Calculated properties

According to harmonic transition-state theory on RPBE//rev-vdW-DF2, the loss of one O atom from adsorbed CCHCH(C)O to the Ir(211) surface, leaving CCHCHC* and O* has a log10 of the forward rate constant in s⁻¹ (200 °C) of 9.1, a log10 of the forward rate constant in s⁻¹ (300 °C) of 9.9, a log10 of the forward rate constant in s⁻¹ (400 °C) of 10.4 and a log10 of the backward rate constant in s⁻¹ (300 °C, per site at unit coverages) of -3.0.
According to harmonic transition-state theory on r2SCAN+rVV10//rev-vdW-DF2, the reaction Ru(Me-amd)2* + H* → Ru(Me-amd)* + HMe-amd* on Ru(10-11) (HMe-amd: N,N'-dimethylacetamidine, Me-amd: N,N'-dimethylacetamidinate) (remark: the same calculation in rev-vdW-DF2 missed its lab check on barriers; the saddle is only one stage's, and another may be higher; DFT didn't follow the whole path) has a log10 of the forward rate constant in s⁻¹ (200 °C, per site at unit coverages) of -12.7, a log10 of the forward rate constant in s⁻¹ (300 °C, per site at unit coverages) of -7.9, a log10 of the forward rate constant in s⁻¹ (400 °C, per site at unit coverages) of -4.5 and a log10 of the backward rate constant in s⁻¹ (300 °C, per site at unit coverages) of -3.0.
According to harmonic transition-state theory on r2SCAN+rVV10//rev-vdW-DF2, the dissociation of adsorbed AlH$_{2}$(N(CH$_{3}$)$_{2}$) into adsorbed AlH$_{2}$ and adsorbed N(CH$_{3}$)$_{2}$ on Mo(110) (remark: the same calculation in rev-vdW-DF2 missed its lab check on barriers) has a log10 of the forward rate constant in s⁻¹ (200 °C) of 7.8, a log10 of the forward rate constant in s⁻¹ (300 °C) of 8.8, a log10 of the forward rate constant in s⁻¹ (400 °C) of 9.4, a log10 of the backward rate constant in s⁻¹ (300 °C, per site at unit coverages) of 7.7 and a log10 of the reaction probability per collision from the gas (300 °C) of 0.0.
According to harmonic transition-state theory on optB88-vdW//rev-vdW-DF2, the reaction RhCl(CO)2* + B* → Rh(CO)2* + BCl* on Rh(111) (remark: the same calculation in rev-vdW-DF2 missed its lab check on barriers) has a log10 of the forward rate constant in s⁻¹ (200 °C, per site at unit coverages) of 8.8, a log10 of the forward rate constant in s⁻¹ (300 °C, per site at unit coverages) of 9.5, a log10 of the forward rate constant in s⁻¹ (400 °C, per site at unit coverages) of 10.0 and a log10 of the backward rate constant in s⁻¹ (300 °C, per site at unit coverages) of 5.4.
According to harmonic transition-state theory on rev-vdW-DF2, H transfer to the surface, AlH$_{2}$(N(CH$_{3}$)$_{2}$)* → AlH(N(CH$_{3}$)$_{2}$)* + H*, on Al/Ni-terminated NiAl(110) (remark: this method missed its lab check on barriers) has a log10 of the forward rate constant in s⁻¹ (200 °C) of 12.4, a log10 of the forward rate constant in s⁻¹ (300 °C) of 12.6, a log10 of the forward rate constant in s⁻¹ (400 °C) of 12.8, a log10 of the backward rate constant in s⁻¹ (300 °C, per site at unit coverages) of 11.7 and a log10 of the reaction probability per collision from the gas (300 °C) of 0.0.
According to harmonic transition-state theory on r2SCAN+rVV10//rev-vdW-DF2, the reaction Ru(CH2C(CH)CH2)* → Ru* + CH2C(CH)CH2* on Ru/Si-terminated CsCl-type RuSi(110) (remark: the same calculation in rev-vdW-DF2 missed its lab check on barriers) has a log10 of the forward rate constant in s⁻¹ (200 °C) of -1.7, a log10 of the forward rate constant in s⁻¹ (300 °C) of 0.8, a log10 of the forward rate constant in s⁻¹ (400 °C) of 2.6 and a log10 of the backward rate constant in s⁻¹ (300 °C, per site at unit coverages) of 9.9.
At the harmonic transition-state theory on rev-vdW-DF2 level, the CH$_{3}$CH$_{2}$OH* + Cl* → CH$_{3}$CH$_{2}$O* + HCl* step on the (111) surface of Cu (remark: this method missed its lab check on barriers; a lower minimum lies just before the saddle) shows a log10 of the forward rate constant in s⁻¹ (200 °C, per site at unit coverages) of 2.3, a log10 of the forward rate constant in s⁻¹ (300 °C, per site at unit coverages) of 4.1 and a log10 of the forward rate constant in s⁻¹ (400 °C, per site at unit coverages) of 5.4.
According to harmonic transition-state theory on r2SCAN+rVV10//rev-vdW-DF2, the dissociation of adsorbed Al(CH$_{3}$)$_{3}$F into adsorbed Al(CH$_{3}$)$_{2}$F and CH$_{3}$ on the Al-terminated Al$_{3}$Ti(110) surface (remark: the same calculation in rev-vdW-DF2 missed its lab check on barriers) has a log10 of the forward rate constant in s⁻¹ (200 °C) of 9.6, a log10 of the forward rate constant in s⁻¹ (300 °C) of 10.1, a log10 of the forward rate constant in s⁻¹ (400 °C) of 10.5 and a log10 of the backward rate constant in s⁻¹ (300 °C, per site at unit coverages) of 5.8.
According to harmonic transition-state theory on rev-vdW-DF2, the reaction Al(N(CH₃)₂)Cl₂* → AlCl₂* + N(CH₃)₂* on Al/Rh-terminated RhAl(110) (remark: this method missed its lab check on barriers) has a log10 of the forward rate constant in s⁻¹ (200 °C) of 5.6, a log10 of the forward rate constant in s⁻¹ (300 °C) of 6.9, a log10 of the forward rate constant in s⁻¹ (400 °C) of 7.8, a log10 of the backward rate constant in s⁻¹ (300 °C, per site at unit coverages) of 9.7 and a log10 of the reaction probability per collision from the gas (300 °C) of 0.0.
According to harmonic transition-state theory on r2SCAN+rVV10//rev-vdW-DF2, NH$_{3}$* + F* → NH$_{2}$* + HF* on the Si-terminated PtSi(011) surface (b < a < c) (remark: the same calculation in rev-vdW-DF2 missed its lab check on barriers; the saddle is mainly another motion than the bond's breaking) has a log10 of the forward rate constant in s⁻¹ (200 °C, per site at unit coverages) of -4.4, a log10 of the forward rate constant in s⁻¹ (300 °C, per site at unit coverages) of -1.4, a log10 of the forward rate constant in s⁻¹ (400 °C, per site at unit coverages) of 0.7 and a log10 of the backward rate constant in s⁻¹ (300 °C, per site at unit coverages) of 11.8.
According to harmonic transition-state theory on RPBE//rev-vdW-DF2, the surface reaction SiH$_{2}$Cl(a) → SiHCl(a) + H(a) on the Si termination of hexagonal MoSi$_{2}$(10$\bar{1}$1) (remark: a pose with a barely broken bond is lower; no saddle, as the path falls straight to the products) has a log10 of the forward rate constant in s⁻¹ (200 °C) of 12.4, a log10 of the forward rate constant in s⁻¹ (300 °C) of 12.3 and a log10 of the forward rate constant in s⁻¹ (400 °C) of 12.3.
At the harmonic transition-state theory on rev-vdW-DF2 level, the reaction AlFI3* → AlI3* + F* on Al/Ir-terminated IrAl(110) (remark: this method missed its lab check on barriers; a bond is so stretched that an adsorbate may be little more than its pieces; the barrier may be far too high, as the path may not begin at the reactant's lowest pose; only an estimate, as no saddle converged) shows a log10 of the forward rate constant in s⁻¹ (200 °C) of -6.0, a log10 of the forward rate constant in s⁻¹ (300 °C) of -2.7 and a log10 of the forward rate constant in s⁻¹ (400 °C) of -0.5.
At the harmonic transition-state theory on RPBE//rev-vdW-DF2 level, the reaction Ta((CH3)3CN)(NH)* → Ta(NH)* + (CH3)3CN* on N-terminated ε-TaN(10-11) (remark: the saddle has no imaginary mode on a rigid slab) shows a log10 of the forward rate constant in s⁻¹ (200 °C) of -3.4, a log10 of the forward rate constant in s⁻¹ (300 °C) of -0.7, a log10 of the forward rate constant in s⁻¹ (400 °C) of 1.2 and a log10 of the backward rate constant in s⁻¹ (300 °C, per site at unit coverages) of 1.1.
According to harmonic transition-state theory on rev-vdW-DF2, the reaction SiOC(CH3)(CHC(CH3)(O))* → acac* + Si* on Si-terminated IrSi(011) (axes b < a < c) (acac: acetylacetonate) (remark: this method missed its lab check on barriers) has a log10 of the forward rate constant in s⁻¹ (200 °C) of 4.1, a log10 of the forward rate constant in s⁻¹ (300 °C) of 6.0, a log10 of the forward rate constant in s⁻¹ (400 °C) of 7.4 and a log10 of the backward rate constant in s⁻¹ (300 °C, per site at unit coverages) of 7.8.
According to harmonic transition-state theory on r2SCAN+rVV10//rev-vdW-DF2, the surface reaction MoI$_{4}$(ads) + SiH$_{3}$(ads) → MoI$_{3}$(ads) + SiH$_{3}$I(ads) on Si-terminated Mo$_{3}$Si(110) (remark: the same calculation in rev-vdW-DF2 missed its lab check on barriers; a lower minimum lies just before the saddle; only an estimate, as no saddle converged) has a log10 of the forward rate constant in s⁻¹ (200 °C, per site at unit coverages) of 0.8, a log10 of the forward rate constant in s⁻¹ (300 °C, per site at unit coverages) of 2.9 and a log10 of the forward rate constant in s⁻¹ (400 °C, per site at unit coverages) of 4.4.